TS3 for H2O2 oxidation of the Ge–Sn bond in GeF3–SnH3, a GeSn cluster model, in aqueous solution, 3 further explicit waters, etchant at 1 mol/L, multistep oxidation; at this point: Sn-O forms and Sn-O breaks; B3LYP-D4/C-PCM; Ge-Sn distance (bond to the leaving group) 6.126 Å; magnitude of the imaginary frequency 42 cm-1
cation–anion codoped Pca2₁ ZrO2 (Al on 3.12% of cation sites, H on 1.56% of anion sites), stress-free, one quasi-random Zr31AlO63H cell, uniform polarization reversal with oxygen crossing the cation planes, through Pbcm; LDA (remark: the same calculation in r2SCAN+rVV10 missed its lab check; real films switch at far lower fields); intrinsic coercive field from the path's steepest slope (forward) 14.1 MV/cm; intrinsic coercive field from the path's steepest slope (backward) 11.9 MV/cm
the reaction SiH2I2* → SiH2I* + I* on Si-terminated NbSi2(10-12) precovered with 7.8 CH3 per nm², 1.53 nm² cell; r2SCAN+rVV10//rev-vdW-DF2 (remark: the same calculation in rev-vdW-DF2 missed its lab check on clean surfaces' barriers; the surface itself rearranges; an adsorbed state may be short-lived; it may split as it lands; the saddle has no imaginary mode on a rigid slab; the layer rearranges into a higher form than its reference, and a lower one may exist; may include a further rebuilding of the surface; an earlier saddle may be higher); activation barrier from the adsorbed reactant 0.88 eV
Ni(CH2CHCH2)2* + H* → Ni(CH2CHCH2)* + CH3CHCH2* step on Ni/Si-terminated NiSi(010) in the b < a < c axis setting; rev-vdW-DF2 (remark: this method puts whole depositions too far uphill); reaction energy (each species adsorbed separately) -1.32 eV
Aurivillius-phase SrBi2Ta2O9 in Cmc21, As on O's site, on the 8b site with 1 Ta neighbours at a mean 1.89 Å; r2SCAN with HSE06 band edges (remark: the host's gap is unsure; this method missed its lab check); transition level above valence band (+5/+3) 2.65 eV; transition level below conduction band (+5/+3) 1.12 eV; transition level above valence band (+3/-1) 2.71 eV; transition level below conduction band (+3/-1) 1.06 eV
gaseous PdO, name: palladium monoxide; binary-encounter-Bethe (BEB) theory on G0W0 levels//ωB97X-D3(BJ) (remark: not checked against measurements); total electron-impact ionization cross section at 70 eV 8.49 Å²; total electron-impact ionization cross section at 100 eV 8.49 Å²; total electron-impact ionization cross section at 200 eV 7.17 Å²; total electron-impact ionization cross section at 500 eV 4.46 Å²; total electron-impact ionization cross section at 1000 eV 2.77 Å²
N vacancy near the interface of SiO2 on Si3N4 (model 2), 0.4 Å into the amorphous SiO2 from interface 2, at a site bonded to 3 Si; HSE06 (remark: one site in one model; shallow levels aren't counted; includes a wider rearrangement of the stack; the defect moves or rebonds away from this site); stable charge with the Fermi level at the VBM of amorphous Si3N4 1 e; stable charge with the Fermi level at the CBM of amorphous Si3N4 -1 e
Cl transfer to the surface (AlCl3* → AlCl2* + Cl*) on the Al-terminated Al3Ta(110) slab with a preadsorbed F layer of 15.1 atoms nm⁻², 1.4 nm² cell; harmonic transition-state theory on optB88-vdW//rev-vdW-DF2 (remark: the same calculation in rev-vdW-DF2 missed its lab check on clean surfaces' barriers; the surface itself rearranges; counts from the reactant's rearranged layer; the search may have missed a lower arrangement of the layer; may include a further rebuilding of the surface; any barrier to entering the layer is left out; may be too fast, as any rise to the separated fragments isn't counted); log10 of the reaction probability per collision from the gas (300 °C, if the layer doesn't block it) 0.0
HfZrO4 in Pc, Ti on Hf's site next to interstitial H, polar orthorhombic phase, Hf and Zr in alternate (001) planes, charge -3, C1 symmetry, local vibrational mode: the 2nd highest of 3; HSE06 at r2SCAN's lattice; harmonic wavenumber 1372 cm-1
monoclinic hafnium oxide, (Lu_Hf–In_Hf) defect complex, net spin 0 μB at charge 0 and 1 μB at charge -1; HSE06 (remark: one charge is never the lowest (negative U); the carrier changes its orbital on the way; one vibration describes it poorly; the host also self-traps holes; such barriers missed their lab check, and real ones can be far lower); classical capture barrier from the configuration-coordinate curves (hole capture at charge -1) 0.43 eV
H loss from SiH3Cl* to give SiH2Cl* and H* on the Si-terminated (112) facet of tetragonal-phase WSi2 already carrying 8.0 Cl adatoms per nm², 1.24 nm² cell; harmonic transition-state theory on RPBE//rev-vdW-DF2 (remark: the surface itself rearranges; the layer rearranges into a lower form than its reference; the layer rearranges into a higher form than its reference, and a lower one may exist; the layer has a lower arrangement that the search missed; may include a further rebuilding of the surface); log10 of the backward rate constant in s⁻¹ (300 °C, per site at unit coverages) 1.2
amorphous Ga-Zn-O with Ga:Zn = 1:5, Zn atom (neighbours O at 1.88, 1.89 and 1.94 Å; nearest metal Zn at 2.80 Å; 2.35 Å from the defect) at an O vacancy (charge +2; the missing O was bonded to 1 Ga and 3 Zn; nearest metals Zn at 1.8 Å, Zn at 2.1 Å, Zn at 2.3 Å, Ga at 2.5 Å and Zn at 3.2 Å); HSE06 ΔSCF on r2SCAN geometries (remark: not checked against measurements; a learned potential made the glass; without the cell's charged background, about 0.2 eV higher per unit of positive charge); core-level Zn 2p binding-energy shift (relative to its element's mean in the defect-free film) 0.94 eV
subsurface interstitial S under the Ni-terminated δ-Ni2Si(100) surface, axes b < a < c, 1.9 S atoms/nm², most stable site up to 2.15 Å deep; r2SCAN+rVV10 on rescaled rev-vdW-DF2 geometries (remark: the same calculation in rev-vdW-DF2 missed its lab check on pure metals; a host atom moved far off its site); energy relative to S on the surface 2.73 eV
gaseous PFCl2, name: dichlorofluorophosphine; G0W0@ωB97X-D3(BJ)//ωB97X-D3(BJ); binding energy of occupied level 7 (counted from the highest, with levels of like energy grouped) 17.3 eV; binding energy of occupied level 8 (counted from the highest, with levels of like energy grouped) 17.5 eV
Pt(c-C(CH2)CHCHCHCH)* → Pt* + c-C(CH2)CHCHCHCH* on Pt(111); optB88-vdW//rev-vdW-DF2 (remark: the same calculation in rev-vdW-DF2 missed its lab check; an adsorbate's ring lies on the surface, and has nearly left its metal); activation barrier from the adsorbed reactant 0.43 eV
HCHO adsorbed on Ir(111) precovered with 7.8 CO per nm², 1.03 nm² cell; optB88-vdW//rev-vdW-DF2 (remark: the same calculation in rev-vdW-DF2 missed its lab check on clean surfaces; the layer rearranges into a higher form than its reference, and a lower one may exist; an adsorbed state may be short-lived); change in adsorption energy from the clean surface (positive if weaker) 0.36 eV
AlOs in Pm-3m, vacancy-mediated Ru diffusion, on Al's site, paired with a vacancy of Al; r²SCAN; Bader charge of Ru (at the transition state) 0.20 e; magnetic moment of Ru (at the transition state) 1.39 μB; relaxation volume (at the transition state) 3.4 Å³; shortest Ru-Os distance (at the transition state) 2.56 Å; shortest Ru-Al distance (at the transition state) 2.97 Å
reaction Al(C2H5)(dmap)* → Al(C2H5)* + dmap* on Al/Cu-terminated θ-CuAl2(101), dmap: 1-dimethylamino-2-propoxide; RPBE//rev-vdW-DF2; activation barrier from the adsorbed reactant 1.23 eV
CH3CHC(ads) → CH2CHC(ads) + H(ads) on Ti5Si3(0001) with mixed Si/Ti termination; RPBE//rev-vdW-DF2 (remark: not checked against measurements; the program warned about an electronic state); reaction energy (each species adsorbed separately) -0.87 eV
ZrO2/SiO2 on a (001)-oriented silicon substrate, interstitial H (charge -1; 2.8 Å into the amorphous SiO2 from the Si/SiO2 interface at the channel's upper face; nearest its centre are H at 0.0 Å, Si at 1.4 Å and O at 2.1 Å) in a stack; PBEsol on HSE06 geometries (remark: atoms' shifts narrowly missed their lab check; one small model of the interface; atoms move off their sites); initial-state Si 2p binding-energy shift caused by the defect (one atom 3.4 Å from the defect's centre) -0.05 eV; initial-state Zr 3d binding-energy shift caused by the defect (one atom 3.7 Å from the defect's centre) -0.43 eV; initial-state Si 2p binding-energy shift caused by the defect (one atom 3.7 Å from the defect's centre) -0.13 eV; initial-state O 1s binding-energy shift caused by the defect (one atom 3.9 Å from the defect's centre) -0.06 eV
Pd_3 cluster on the clean NiAl(110) surface, lowest form found, unreacted with the surface; RPBE (remark: the same calculation in r2SCAN+rVV10 missed its lab check); binding energy per atom against isolated adatoms (positive if bound) 0.06 eV; energy to detach one atom as an isolated adatom 0.08 eV; binding energy per atom against free atoms (positive if bound) 3.25 eV
HF2⁻-induced splitting of In(NH2)2(NH3)-NHIn(NH2)2(NH3) (InN model cluster) at its In–N bond under aqueous conditions, 3 further explicit waters, etchant at 1 mol/L, a path on which the metal first binds the new group; PBE0-D3(BJ)/SMD//B3LYP-D4 (remark: this method missed its lab check; the metal has fewer neighbors than in many solids, so may react far more easily than its film; the metal may hold too few waters; ωB97M-V's barriers on metals are below measured ones; forms with a further bridge, which can be much lower, were left out); Gibbs energy barrier at 25 °C (largest rise from the reactants or any minimum reached first) 52.3 kJ/mol; log10 of the Eyring rate per bond in s⁻¹ (25 °C, 1 mol/L of etchant) 3.6
O interstitial near the amorphous HfO2/amorphous Al2O3 interface, 4.4 Å into the amorphous HfO2 from interface 2, bonded to 1 Hf + 2 O at charge +2, bonded to 3 Hf at charge -2; HSE06 (remark: one site in one model; a metastable level; not converged with the cell's size; this method missed its lab check; includes rebonding); mass-weighted displacement ΔQ between the charge states (0/-1) 22.7 amu^½ Å
amorphous In-Zn-O with In:Zn = 1:5, O atom (bonded to 4 Zn; 3.68 Å from the defect) at interstitial H (charge -1; as H on metal; nearest metals Zn at 1.7 Å, Zn at 1.8 Å, Zn at 2.2 Å, Zn at 2.7 Å and Zn at 2.7 Å); LAK on r2SCAN geometries (remark: such values missed their lab check; a learned potential made the glass; usually not the lowest form at this charge; the sign means little, as η is near 1); quadrupole coupling C_Q of ¹⁷O -2.04 MHz
amorphous SiO2 with an areal fluorine density of 4.1 atoms/nm², etch step (*O)2SiF2 + CHF3(g) → (*O)SiF3 + *OCHF2 (CHF3 breaking the Si-O back bond; once the site has reacted with 1 HF), at the Si that starts bonded to F at 1.56, F at 1.57, O at 1.60 and O at 1.60 Å, whose 1.60 Å bond breaks, 1.45 nm² cell; r2SCAN+rVV10 (remark: one patch of a glass that a learned potential made; one site of one small amorphous model; the surface is metastable, as it has a lower form; charges from the smooth valence density); Bader charge of the reacting Si atom at the transition state 3.29 e; Bader charge of the reacting O atom at the transition state -1.54 e; Bader charge of the reacting C atom at the transition state 1.66 e; Bader charge of the reacting F atom at the transition state -0.83 e
bare (110)-oriented Mo, band of the C-H stretch of CH3 bonded to N (the lower in wavenumber of 2 such; 2 modes per cell) at the reacting site before the step NMe2* → NMe* + CH3* (earlier: NMe2 is adsorbed alone), 1.1 nm² cell; r2SCAN+rVV10 (remark: such values missed their lab check in r2SCAN+rVV10); harmonic wavenumber (intensity-weighted mean) 2866 cm-1; anharmonic wavenumber (Morse estimate) 2713 cm-1; harmonic wavenumber with D in place of H 2073 cm-1
amorphous Ga-Zn-O with Ga:Zn = 5:1, Ga atom (bonded to 4 O at 1.80 to 1.92 Å), defect-free, quenched sample 5; r²SCAN (remark: such values missed their lab check; a learned potential made the glass); quadrupole coupling C_Q of ⁷¹Ga 18.5 MHz; field-gradient asymmetry η 0.81
aqueous cleavage of the Si-Si bond of SiH(OSiH3)2-SiH3 (a cluster model of silicon's native oxide) by HF with H3O⁺, 3 further explicit waters, etchant at 1 mol/L, its parts already together, associative path; r2SCAN-D4/SMD//B3LYP-D4 (remark: this method missed its lab check); Gibbs energy of the reactant complex relative to the separated reactants (25 °C) 37.0 kJ/mol; Gibbs energy of the first transition state relative to the separated reactants (Si-F forms and 2 H transfers, 25 °C) 66.1 kJ/mol; Gibbs energy of the intermediate relative to the separated reactants (adduct, 25 °C) 61.8 kJ/mol; Gibbs energy of the second transition state relative to the separated reactants (Si-Si breaks and H transfer, 25 °C) 125.6 kJ/mol; Gibbs energy of the product complex relative to the separated reactants (25 °C) -97.0 kJ/mol
hydrogen-terminated Si(001)-2×1 surface, reaction Ga(CH3)3(g) + H* → Ga(CH3)2* + CH4(g) (exchange with a surface group; the two bonds swap partners) at a surface Ge atom next to Si, 2.36 nm² cell; transition-state theory on HSE06-D3(BJ)//r2SCAN+rVV10 with a CCSD(T) cluster correction (remark: not checked against measurements); log10 of the rate constant of crossing the barrier in s⁻¹ (from the adsorbed state, 800 °C) 7.0; log10 of the rate constant of crossing the barrier in s⁻¹ (from the adsorbed state, 1000 °C) 7.8
antipolar orthorhombic (Pbca) ZrO2 with Se on 1.56% of the anion sites, stress-free, Zr32O63Se cell; GGA-PBEsol (remark: not checked against measurements); energy relative to the polar Pca21 phase -13.3 meV per formula unit
germanium vacancy close to the interface between SiO2 and Si0.5Ge0.5(001) strained to the Si lattice constant, 2.0 Å into the Si0.5Ge0.5 from interface 2, at a site bonded to 1 Ge + 3 Si, Fermi level at the VBM of Si0.5Ge0.5, against Ge; r²SCAN (remark: one site in one model; a nearby site is lower; a lower state of another sort isn't counted; the defect moves or rebonds away from this site; includes a wider rearrangement of the stack; not checked against measurements); formation energy (charge -2) 3.44 eV
the aqueous oxidation of the Ga-P bond of Ga(OH)2(H2O)-PH2 (a cluster model of GaP) by HO2⁻, 3 further explicit waters, etchant at 1 mol/L, multistep oxidation; B3LYP-D4/C-PCM (remark: this method missed its lab check; the metal has fewer neighbors than in many solids, so may react far more easily than its film; the metal may hold too few waters; ωB97M-V's barriers on metals are below measured ones); Gibbs energy rise at 25 °C (between the two points that set ωB97M-V's barrier) 84.4 kJ/mol